{"formula": "Si(111) capped by a monolayer of Cl, one on each topmost Si", "case": "etch step (*Si)2SiCl2 + HCl(g) → (*Si)SiCl3 + *SiH (HCl breaking the Si-Si back bond; once the site has reacted with 1 HCl), 1.15 nm² slab cell", "xc": "r²SCAN+rVV10", "remark": "includes the strain of a crowded layer", "interatomic Si-Cl distance in the activated complex (bond made by the reaction) [Å]": 2.35, "interatomic Si-H distance in the activated complex (bond made by the reaction) [Å]": 1.94, "chlorine-hydrogen distance in the transition-state geometry, for the bond that breaks [Å]": 1.43, "Si-Si distance at the transition state, a bond that the reaction breaks [Å]": 3.09, "lower bound on the magnitude of the transition-state imaginary frequency [cm^-1]": 572}